BEEF-vdW on rescaled rev-vdW-DF2 geometries run on interstitial B in the Cu(111) subsurface, 2.0 B atoms/nm², lowest-energy site 2.15–4.3 Å below the surface (remark: the same calculation in rev-vdW-DF2 missed its lab check on pure metals) finished: absorption energy (B taken from gaseous BH3 minus 3/2 H2, negative if exothermic) = 0.78 eV, energy relative to B on the surface = -0.50 eV
r2SCAN+rVV10 on rescaled rev-vdW-DF2 geometries run on interstitial C atom beneath the tetragonal WSi2(112) surface with Si termination, 1.2 C/nm², most stable site at depth ≤ 2.15 Å (remark: the same calculation in rev-vdW-DF2 missed its lab check on pure metals) finished: absorption energy (C taken from gaseous CH4 minus 2 H2, negative if exothermic) = 3.26 eV, energy relative to C on the surface = 0.92 eV
r2SCAN+rVV10 on rescaled rev-vdW-DF2 geometries run on subsurface interstitial N under the Mo(110) surface, 1.8 N atoms/nm², most stable site up to 2.15 Å deep (remark: the same calculation in rev-vdW-DF2 missed its lab check on pure metals) finished: absorption energy (N taken from gaseous NH3 minus 3/2 H2, negative if exothermic) = 0.79 eV, energy relative to N on the surface = 1.77 eV
rev-vdW-DF2 run on interstitial H in the Ru(10-10) subsurface, 1.4 H/nm², most stable site at depth ≤ 2.15 Å (remark: this method missed its lab check on pure metals) finished: absorption energy (H taken from gaseous ½ H2, negative if exothermic) = 0.50 eV, energy relative to H on the surface = 1.06 eV
rev-vdW-DF2 run on H at a subsurface interstitial site of the Co/Si-terminated CoSi2(110) surface, 1.2 H/nm², most stable site at depth ≤ 2.15 Å (remark: this method missed its lab check on pure metals) finished: absorption energy (H taken from gaseous ½ H2, negative if exothermic) = 0.76 eV, energy relative to H on the surface = 1.00 eV
BEEF-vdW on rescaled rev-vdW-DF2 geometries run on interstitial H impurity in the subsurface of Ir(211) (stepped), 1.4 H atoms/nm², lowest-energy site 2.15–4.3 Å below the surface (remark: the same calculation in rev-vdW-DF2 missed its lab check on pure metals) finished: absorption energy (H taken from gaseous ½ H2, negative if exothermic) = 1.17 eV, energy relative to H on the surface = 1.73 eV
BEEF-vdW on rescaled rev-vdW-DF2 geometries run on H at a subsurface interstitial site of the Ni/Si-terminated NiSi(111) surface, axes b < a < c, 1.3 H atoms/nm², most stable site 2.15 to 4.3 Å deep (remark: the same calculation in rev-vdW-DF2 missed its lab check on pure metals) finished: absorption energy (H taken from gaseous ½ H2, negative if exothermic) = 1.03 eV, energy relative to H on the surface = 1.61 eV
BEEF-vdW on rescaled rev-vdW-DF2 geometries run on Si at a subsurface interstitial site of the Al/Ni-terminated NiAl(110) surface, 1.4 Si atoms/nm², lowest-energy site 2.15–4.3 Å below the surface (remark: the same calculation in rev-vdW-DF2 missed its lab check on pure metals; metastable, as a structure with a displaced host atom lies over 1 eV lower) finished: absorption energy (Si taken from solid Si, negative if exothermic) = 4.16 eV, energy relative to Si on the surface = 3.81 eV
BEEF-vdW on rescaled rev-vdW-DF2 geometries run on H at a subsurface interstitial site of the Al/Sc-terminated Al3Sc(111) surface, 1.1 H/nm², most stable site at depth ≤ 2.15 Å (remark: the same calculation in rev-vdW-DF2 missed its lab check on pure metals) finished: absorption energy (H taken from gaseous ½ H2, negative if exothermic) = 0.36 eV, energy relative to H on the surface = 0.70 eV
rev-vdW-DF2 run on interstitial B in the Pt(111) subsurface, 2.1 B/nm², most stable site at depth ≤ 2.15 Å (remark: this method missed its lab check on pure metals) finished: absorption energy (B taken from gaseous BH3 minus 3/2 H2, negative if exothermic) = -2.06 eV, energy relative to B on the surface = -0.45 eV
RPBE on rescaled rev-vdW-DF2 geometries run on F at a subsurface interstitial site of the Al/Ir-terminated IrAl(110) surface, 2.0 F atoms/nm², lowest-energy site 2.15–4.3 Å below the surface (remark: the same calculation in rev-vdW-DF2 missed its lab check on pure metals) finished: absorption energy (F taken from gaseous HF minus ½ H2, negative if exothermic) = 4.97 eV
BEEF-vdW on rescaled rev-vdW-DF2 geometries run on interstitial H atom beneath the Al3Ta(110) surface with Al termination, 1.4 H atoms/nm², lowest-energy site 2.15–4.3 Å below the surface (remark: the same calculation in rev-vdW-DF2 missed its lab check on pure metals) finished: absorption energy (H taken from gaseous ½ H2, negative if exothermic) = 0.67 eV, energy relative to H on the surface = 0.55 eV
rev-vdW-DF2 run on interstitial H atom beneath the tetragonal MoSi2(112) surface with Si termination, 1.2 H atoms/nm², lowest-energy site 2.15–4.3 Å below the surface (remark: this method missed its lab check on pure metals) finished: absorption energy (H taken from gaseous ½ H2, negative if exothermic) = 0.90 eV, energy relative to H on the surface = 1.44 eV
r2SCAN+rVV10 on rescaled rev-vdW-DF2 geometries run on interstitial N atom beneath the C54-TiSi2(111) surface with Si termination, axes a < b < c, 1.5 N atoms/nm², most stable site 2.15 to 4.3 Å deep (remark: the same calculation in rev-vdW-DF2 missed its lab check on pure metals; the clean surface is partly reconstructed) finished: absorption energy (N taken from gaseous NH3 minus 3/2 H2, negative if exothermic) = 1.28 eV, energy relative to N on the surface = 1.63 eV
RPBE on rescaled rev-vdW-DF2 geometries run on interstitial F in the W(110) subsurface, 1.8 F/nm², most stable site at depth ≤ 2.15 Å (remark: the same calculation in rev-vdW-DF2 missed its lab check on pure metals) finished: absorption energy (F taken from gaseous HF minus ½ H2, negative if exothermic) = 5.15 eV, energy relative to F on the surface = 6.06 eV
rev-vdW-DF2 run on interstitial Si in the Rh(111) subsurface, 1.8 Si atoms/nm², lowest-energy site 2.15–4.3 Å below the surface (remark: this method missed its lab check on pure metals; metastable, as a structure with a displaced host atom lies lower) finished: absorption energy (Si taken from solid Si, negative if exothermic) = 1.67 eV, energy relative to Si on the surface = 2.94 eV